Within Boltzmann equation in r2SCAN+U, wolframite-type manganese molybdate (P2/c, No. 13) is found to have a coherence fraction κ_C/κ_L at 300 K (r2SCAN+U, BTE) of 8.00 % and a mean fractional linewidth ⟨Γ/ω⟩ at T = 300 K from the r2SCAN+U phonon Boltzmann equation of 2.40 %.
Within Boltzmann equation in r2SCAN+U, rhombohedral cuprous chromite (R-3m, No. 166) is found to have a coherence fraction κ_C/κ_L at 300 K (r2SCAN+U, BTE) of 0.00 % and a mean fractional linewidth ⟨Γ/ω⟩ at T = 300 K from the r2SCAN+U phonon Boltzmann equation of 0.90 %.
triclinic CrTi2O5 (P-1, No. 2) was studied in Boltzmann equation in r2SCAN+U, where its coherence fraction κ_C/κ_L at 300 K (r2SCAN+U, BTE) equals 3.63 % and its mean fractional linewidth ⟨Γ/ω⟩ at T = 300 K from the r2SCAN+U phonon Boltzmann equation equals 1.15 %.
Within Boltzmann equation in r2SCAN+U, Li2NiO3 (C2/m) is found to have a coherence fraction κ_C/κ_L at 300 K (r2SCAN+U, BTE) of 4.87 %, a κ_L,max/κ_L,min at 300 K from the r²SCAN+U phonon BTE of 2.00, a r2SCAN+U BTE phonon thermal conductivity κ_ph in the direction of poorest heat conduction at 300 K of 7.37 W/m·K, a mean phonon Γ/ω (r2SCAN+U, 300 K) of 2.1 % and a r2SCAN+U direction-averaged lattice thermal conductivity κ_L at 300 K of 11.89 W/m·K.
calcite-type VBO3 (R-3c) was studied in Boltzmann equation in r2SCAN+U, where its coherence fraction κ_C/κ_L at 300 K (r2SCAN+U, BTE) equals 0.90 % and its mean fractional linewidth ⟨Γ/ω⟩ at T = 300 K from the r2SCAN+U phonon Boltzmann equation equals 0.57 %.
Within Boltzmann equation in r2SCAN+U+rVV10, hexagonal molybdenum tribromide (P63/mcm, No. 193) is found to have a coherence fraction κ_C/κ_L at 300 K (r2SCAN+U, BTE) of 1.38 % and a mean fractional linewidth ⟨Γ/ω⟩ at T = 300 K from the r2SCAN+U phonon Boltzmann equation of 1.40 %.
orthorhombic MnVO4 (Imma, No. 74) was studied in Boltzmann equation in r2SCAN+U, where its coherence fraction κ_C/κ_L at 300 K (r2SCAN+U, BTE) equals 3.82 % and its mean fractional linewidth ⟨Γ/ω⟩ at T = 300 K from the r2SCAN+U phonon Boltzmann equation equals 1.81 %.
Within Boltzmann equation in r2SCAN+U+rVV10, Ca4Ti3O10 (Pbca) is found to have a coherence fraction κ_C/κ_L at 300 K (r2SCAN+U, BTE) of 37.15 % and a mean fractional linewidth ⟨Γ/ω⟩ at T = 300 K from the r2SCAN+U phonon Boltzmann equation of 3.28 %.
Within Boltzmann equation in r2SCAN+U, MgMo2O4 (Fd-3m) is found to have a coherence fraction κ_C/κ_L at 300 K (r2SCAN+U, BTE) of 2.00 % and a mean fractional linewidth ⟨Γ/ω⟩ at T = 300 K from the r2SCAN+U phonon Boltzmann equation of 0.50 %.
Within Boltzmann equation in r2SCAN+U, tetragonal PbVO3 (P4mm, No. 99) is found to have a coherence fraction κ_C/κ_L at 300 K (r2SCAN+U, BTE) of 2.00 % and a mean phonon Γ/ω (r2SCAN+U, 300 K) of 1.8 %.
tetragonal chromium antimonate (I41md, No. 109) was studied in Boltzmann equation in r2SCAN+U, where its coherence fraction κ_C/κ_L at 300 K (r2SCAN+U, BTE) equals 1.38 % and its mean phonon Γ/ω (r2SCAN+U, 300 K) equals 0.6 %.
Within Boltzmann equation in r2SCAN+U, InMoO4 (Cmmm) is found to have a coherence fraction κ_C/κ_L at 300 K (r2SCAN+U, BTE) of 2.35 % and a mean fractional linewidth ⟨Γ/ω⟩ at T = 300 K from the r2SCAN+U phonon Boltzmann equation of 2.32 %.
Within Boltzmann equation in r2SCAN+U, rhombohedral MgCoTi(AsO4)3 (R3c, No. 161) is found to have a coherence fraction κ_C/κ_L at 300 K (r2SCAN+U, BTE) of 34.27 % and a mean fractional linewidth ⟨Γ/ω⟩ at T = 300 K from the r2SCAN+U phonon Boltzmann equation of 3.95 %.
triclinic SnVO(PO4) (P-1, No. 2) was studied in Boltzmann equation in r2SCAN+U, where its coherence fraction κ_C/κ_L at 300 K (r2SCAN+U, BTE) equals 14.63 % and its mean phonon Γ/ω (r2SCAN+U, 300 K) equals 2.8 %.
Within Boltzmann equation in r2SCAN+U, Cu2Cd3(PO4)4 (P1) is found to have a coherence fraction κ_C/κ_L at 300 K (r2SCAN+U, BTE) of 15.71 %, a κ_L,max/κ_L,min at 300 K from the r²SCAN+U phonon BTE of 1.66, a r2SCAN+U BTE phonon thermal conductivity κ_ph in the direction of poorest heat conduction at 300 K of 1.53 W/m·K, a mean fractional linewidth ⟨Γ/ω⟩ at T = 300 K from the r2SCAN+U phonon Boltzmann equation of 2.54 % and a directionally averaged κ_L at 300 K (BTE, r2SCAN+U) of 1.95 W/m·K.
tetragonal MgMn5O8 (I-4m2, No. 119) was studied in Boltzmann equation in r2SCAN+U, where its coherence fraction κ_C/κ_L at 300 K (r2SCAN+U, BTE) equals 3.75 % and its mean phonon Γ/ω (r2SCAN+U, 300 K) equals 1.3 %.